{"formula": "pristine Ru(0001)", "case": "C atom (in C4H11OSi; bonded to 3 H and Si, and to Ru of the surface) of reacted SiMe3(OEt) (split into C4H11OSi (on Ru) and CH3 (on Ru)), coverage = 0.99/nm2", "xc": "r2SCAN+rVV10", "remark": "other products may be lower", "smallest bond length d(C–H) [Å]": 1.09, "C-H bond length (max) [Å]": 1.13, "r(C-Si) [Å]": 1.91, "C(adsorbate)-Ru(surface) bond distance [Å]": 2.59, "Δz above the uppermost heavy atom of the adsorbate-free surface [Å]": 2.6}
{"formula": "cubic TiSrO3", "sg": "Pm-3m", "case": "Zn(Ti)", "xc": "DFT (r2SCAN)", "nearest-neighbour Zn–O distance, charge state -1 [Å]": 1.96, "Δr(Zn) from the lattice site, q = -1 [Å]": 0.00, "nearest-neighbour Zn–O distance, charge state -2 [Å]": 2.04, "Δr(Zn) from the lattice site, q = -2 [Å]": 0.01}
{"formula": "GaN", "case": "Si(Ga), direction-averaged, q = +1, n_def = 1e20 cm⁻³, carrier-phonon scattering not included", "xc": "r2SCAN + T-matrix and Boltzmann transport", "remark": "this method missed its lab check on dopants that give free carriers; the defect's scattering is probably a little low", "phonon thermal conductivity at 300 K with defect-induced force-constant changes but no mass difference [W/(m K)]": 188}
{"formula": "Ti3LiS6", "sg": "P-3m1", "case": "r2SCAN-optimized geometry", "xc": "r2SCAN + Boltzmann transport with a constant mean free path", "remark": "this method missed its lab check; without dispersion, so weakly bound layers or chains may lie too far apart; so anisotropic that a polycrystal's value can lie far from the mean; numerically unsure, as it hardly conducts in one direction", "effective carrier density derived from the magnitude of the averaged Hall coefficient at 295 K [×10²² cm⁻³]": 0.761}
{"formula": "gaseous SiH3(NiPr2)", "xc": "PBE0-D3(BJ)", "smallest Si-H interatomic distance, central atom to ligand [Å]": 1.486, "max. Si-H bond length (central atom to ligand) [Å]": 1.496, "Si-N bond length (central atom to ligand) [Å]": 1.716, "intrinsic atomic orbital charge on the central Si [e]": 0.76, "QTAIM charge on the central Si [e]": 2.83}
{"formula": "c-BAs", "case": "Co(i)", "xc": "r2SCAN with HSE06 band edges", "remark": "a lower state may be missing; such peaks were too low in GaN", "peak photon energy emitted if hole capture by the 0 charge state is radiative [eV]": 0.91}
{"formula": "reaction Ti(cyclo[CCHCHCHCH])* → Ti* + cyclo[CCHCHCHCH]* on Si-terminated C54-TiSi2(111)", "xc": "optB88-vdW//rev-vdW-DF2", "remark": "the same calculation in rev-vdW-DF2 missed its lab check", "energy barrier for the surface reaction from the adsorbed initial state [eV]": 2.28}
{"formula": "amorphous In-Ga-O with In:Ga = 1:1", "case": "Ga atom (neighbours O at 1.82, 1.83 and 1.90 Å; nearest metal Ga at 3.15 Å; 1.87 Å from the defect) with the most spin in its sphere at an O vacancy (charge +1; the missing O was bonded to 3 Ga; nearest metals Ga at 1.9 Å, Ga at 2.1 Å, Ga at 2.3 Å, Ga at 3.3 Å and In at 3.4 Å)", "xc": "DFT (r2SCAN)", "remark": "a learned potential made the glass; the structure isn't a minimum in HSE06; it may ionize in a larger cell; this form is never the stable one in HSE06", "s-projected atomic spin population (PAW sphere) [electrons]": 0.085, "l = 1 projected spin population in the atom's PAW augmentation sphere [electrons]": 0.087, "d component of the site-projected spin magnetisation (PAW sphere) [electrons]": 0.009}
{"formula": "otherwise uncovered (110) surface of GaAs", "case": "reaction H* + H* → H2(g) (recombinative desorption) at two top atoms that surface each other across a trough (Ga-H and As-H), 1.35 nm² surface cell", "xc": "transition-state theory on HSE06-D3(BJ)//r2SCAN+rVV10", "remark": "r2SCAN+rVV10 missed its lab check on barriers", "log10 of k in 1/s for the activated step at a temperature of 400 °C": 8.0, "log10 of k in 1/s for the activated step at a temperature of 550 °C": 8.9, "log10 of k in 1/s for the activated step at a temperature of 700 °C": 9.6}
{"formula": "Hf substitution at W paired with a neighbouring H adatom, free-standing 2D 2H-WSe2", "xc": "r2SCAN+rVV10+SOC", "remark": "the same atoms are lower as another defect; such values missed their lab check", "trap level Et − Ev (0/−) [eV]": 0.43, "trap depth Ec − Et (0/−) [eV]": 0.99, "(0/-1) charge transition level relative to the vacuum level [eV]": -4.66}
{"formula": "(0001)-oriented α-Al2O3 with a hydroxylated surface, 15.3 bridge-bonded OH per nm²", "case": "reaction O-MoF5* + H2O → O-MoF4(OH)* + HF (co-reactant's ligand exchange; following O-H* + MoF6 → O-MoF5* + HF; the grafted Mo is bonded to one O of the surface), 1.37 nm² surface cell", "xc": "r2SCAN+rVV10", "remark": "this method missed its lab check on barriers; the saddle may be that of another motion", "ΔE‡ (from the adsorbed state) [eV]": 0.63, "energy of the transition state above the separated reactants [eV]": -0.08, "backward barrier from the adsorbed products [eV]": 0.58}
{"formula": "gaseous Al(O)Me", "case": "name: methyloxoaluminium", "xc": "binary-encounter-Bethe (BEB) theory on Hartree-Fock orbitals with an ωB97M-V threshold", "remark": "not checked against measurements", "electron-impact TICS at 70 eV [Å²]": 7.87, "electron-impact TICS at 100 eV [Å²]": 7.63, "electron-impact TICS at 200 eV [Å²]": 6.04, "electron-impact TICS at 500 eV [Å²]": 3.54, "electron-impact TICS at 1000 eV [Å²]": 2.14}
{"formula": "t-ZrO2", "case": "C(O), Δμi = 0 for all elements, relative to the elemental phases", "xc": "hybrid DFT (HSE06)", "remark": "not checked against measurements", "formation energy at the VBM for charge state -2 [eV]": 14.96}
{"formula": "gaseous AlBr3(thf)", "case": "name: tribromo(tetrahydrofuran)aluminium", "xc": "ωB97M-V//ωB97X-D3(BJ)", "remark": "not checked against measurements", "vertical ionization energy [eV]": 9.88, "adiabatic ionization energy [eV]": 9.18, "adiabatic electron affinity (AEA) with the anion as a loose complex of fragments [eV]": 0.15, "anion VDE (anion is a weakly bound complex of fragments) [eV]": 2.78}
{"formula": "the gas-phase oxidative addition RhH(CO)3 + H2O → RhH2(OH)(CO)3", "xc": "ωB97X-D3(BJ)", "remark": "a species has a lower, rearranged form", "O···H distance for the cleaved bond in the product [Å]": 2.53, "BO_Mayer(O–H) of the broken bond in the product": 0.00, "Rh-O distance in the product (new bond) [Å]": 2.02, "BO_Mayer(Rh–O) of the new bond in the product": 0.81, "Rh-H distance in the product (new bond) [Å]": 1.56, "BO_Mayer(Rh–H) of the new bond in the product": 0.87}
{"formula": "LuSi", "sg": "Cmcm", "case": "interstitial Lu", "xc": "RPBE", "remark": "not checked against measurements; its lowest form is Lu on Si's site plus Si interstitial", "effective formation energy at 300 °C and exact stoichiometry [eV]": 6.15}
{"formula": "Si–H bond cleavage in the silicon cluster model SiH(SiH3)2-H by HF2⁻ in aqueous solution", "case": "3 additional explicit water molecules, 1 M etchant, associative mechanism", "xc": "LC-ωPBE-D3(BJ)/SMD//B3LYP-D4", "remark": "this method missed its lab check", "G(reactant complex) − G(separated reactants) at 25 °C [kJ/mol]": 30.4, "G(TS1) − ΣG(isolated reactants) at 25 °C (Si–F bond formation and 2 H transfers) [kJ/mol]": 76.4, "ΔG of the adduct intermediate with respect to the separate reactants at 25 °C [kJ/mol]": 72.8, "Gibbs free energy ΔG at 25 °C of the second transition state, in which the Si–H bond breaks and hydrogen is transferred, referenced to infinitely separated reactants [kJ/mol]": 82.9, "ΔG of the product complex vs. separated reactants (25 °C) [kJ/mol]": -31.5}
{"formula": "LaF3(0001)", "case": "ligand transfer F* + SiCl4 → Cl* + SiFCl3, which hands Cl to a top La atom (originally bonded to 9 F; already with 1 Cl in place of as many F), 1.33 nm² surface cell", "xc": "RPBE//r2SCAN+rVV10", "remark": "not checked against measurements", "adsorption energy of the unreacted molecule (negative = exothermic) [eV]": 0.37}
{"formula": "an interstitial O2 molecule in amorphous In-Zn oxide (In:Zn = 1:1)", "case": "at a site beside a void where it rests at charge -1 as a superoxide ion, with O bonded to Zn at 1.99 Å, Zn at 2.09 Å, and O bonded to Zn at 2.32 Å, In at 2.41 Å, Fermi level at the conduction band minimum, against O2 gas", "xc": "HISS", "remark": "a learned potential made the glass; not checked against measurements, and a related check on crystals missed; without dispersion; one site in one model", "ΔEf (charge -1) [eV]": 0.85}
{"formula": "Ba3Hf2O7 (Ruddlesden-Popper)", "case": "I4/mmm, zero stress, ideal RP cell axes, a ≤ b", "xc": "DFT-PBEsol", "remark": "not checked against measurements", "average inter-octahedral bond angle at the shared anions [°]": 178.9}
{"formula": "freestanding (100)-oriented monoclinic HfO2 (P21/c) thin film with a thickness of 6 cation layers", "case": "each surface carrying 1 added NH3 per 27 Å²", "xc": "PBEsol on r2SCAN+rVV10 geometries", "remark": "not checked against measurements; sensitive to the arrangement of H", "absolute value of the vacuum-level discontinuity across the film [eV]": 0.00}
{"formula": "reaction MoH2Cp2(g) + 7 SiHCl3(g) → MoSi2(s) + 5 SiCl4(g) + 5 C2H2(g) + 4 H2(g) + HCl(g)", "xc": "RPBE//rev-vdW-DF2", "remark": "this method missed its lab check, putting depositions too far uphill", "ΔE_elec of reaction [eV]": 9.40, "ΔG at 200 °C with each gas at 1 bar [eV]": 4.31, "ΔG at 300 °C with each gas at 1 bar [eV]": 3.38, "ΔG at 400 °C with each gas at 1 bar [eV]": 2.44}
{"formula": "amorphous In-Zn-O with In:Zn = 1:3", "case": "O atom (bonded to 3 In and 1 Zn; 3.20 Å from the defect) at interstitial H (charge +1; as a hydroxyl; nearest metals Zn at 2.3 Å, Zn at 2.3 Å, Zn at 2.5 Å, Zn at 2.5 Å and In at 2.6 Å)", "xc": "DFT (r2SCAN)", "remark": "such values missed their lab check; a learned potential made the glass", "¹⁷O quadrupole coupling constant (C_Q) [MHz]": -1.71, "asymmetry parameter η of the electric field gradient tensor": 0.30}
{"formula": "Fe–Pb pair (neutral atoms, isolated)", "case": "lowest-energy state found, with respect to the isolated atoms", "xc": "scalar-relativistic Hartree-Fock", "remark": "not checked against measurements", "interatomic potential energy U(r) at r = 0.8 Å [eV]": 482.1, "interatomic potential energy U(r) at r = 0.9 Å [eV]": 303.3}